Calculated properties

| Formula | System | Method | Remark | Result |
|---|---|---|---|---|
| initially bare monoclinic HfO2(-111), then modified (O replaced by 2 F: 0.8 per nm²) | recoil ejection of HfF2 from the surface, kick along the outward normal to the group HfF2 as a whole with ligands that it shared with its neighbours, which has 5 Hf-O and 3 F-Hf bonds to the surface and whose Hf lies 1.23 Å below the highest atom, 1.31 nm² cell at 0 K | RPBE on r2SCAN geometries | not checked against measurements | frozen-geometry removal energy E_rem of neutral HfF₂ 18.30 eV |
| initially bare diamond(100), with symmetric dimers (2×1), then modified (added F: 15.8 per nm²) | recoil ejection of F from the surface, kick along the outward normal to the F atom, which has 1 F-C bond to the surface and is outermost, 1.01 nm² cell at 0 K | r2SCAN | this method missed its lab check on differences between elements' cohesive energies | energy to remove a neutral F atom to infinity without relaxation 4.73 eV |
| Cl-for-OH exchanged (0.7 nm⁻²) reconstructed amorphous SiO₂ with OH | recoil ejection of Cl from the surface, kick along the outward normal to the Cl atom, which has 1 Cl-Si bond to the surface and lies 0.81 Å below the highest atom, 1.45 nm² cell at 0 K | PBEsol on r2SCAN geometries | not checked against measurements; a learned potential made the glass | energy to remove a neutral Cl atom to infinity without relaxation 5.27 eV |
| F/TiN(100) at a coverage of 2.8 atoms/nm² on the initially bare surface | recoil ejection of TiF from the surface, kick along the outward normal to the group TiF as a whole, which has 5 Ti-N bonds to the surface and whose Ti lies 1.82 Å below the highest atom, 0.71 nm² cell at 0 K | r2SCAN | not checked against measurements | frozen-geometry removal energy E_rem of neutral TiF 8.25 eV |
| initially bare Cu(111), then modified (added O: 4.6 per nm²) | recoil ejection of Cu from the surface, kick along the outward normal to the Cu atom, which has 9 Cu-Cu and 1 Cu-O bonds to the surface and lies 1.10 Å below the highest atom, 0.66 nm² cell at 0 K | RPBE on r2SCAN geometries | the same calculation in r2SCAN missed its lab check on differences between elements' cohesive energies | energy to remove a neutral Cu atom to infinity without relaxation 3.81 eV |
| initially bare Ge(100), with buckled dimers (p(2×2)), then modified (added HF: 1.6 per nm²) | recoil ejection of H from the surface, kick along the outward normal to the H atom, which has 1 H-Ge bond to the surface and lies 0.15 Å below the highest atom, 1.28 nm² cell at 0 K | r2SCAN+rVV10 on r2SCAN geometries | the same calculation in r2SCAN missed its lab check on differences between elements' cohesive energies | energy to remove a neutral H atom to infinity without relaxation 3.15 eV |
| initially clean Mo(110) with 1.2 F atoms added per nm² | recoil ejection of F from the surface, kick along the outward normal to the F atom, which has 3 F-Mo bonds to the surface and is outermost, 0.84 nm² cell at 0 K | r2SCAN+rVV10 on r2SCAN geometries | the same calculation in r2SCAN missed its lab check on differences between elements' cohesive energies | energy to remove a neutral F atom to infinity without relaxation 5.29 eV |
| fluorinated bixbyite In2O3(111), with 10.1 F per nm² | recoil ejection of InF from the surface, kick along the outward normal to the group InF as a whole with ligands that it shared with its neighbours, which has 2 In-O, 3 In-F and 1 F-In bonds to the surface and whose In lies 1.32 Å below the highest atom, 1.78 nm² cell at 0 K | HSE06 on r2SCAN geometries | not checked against measurements | frozen-geometry removal energy E_rem of neutral InF 9.65 eV |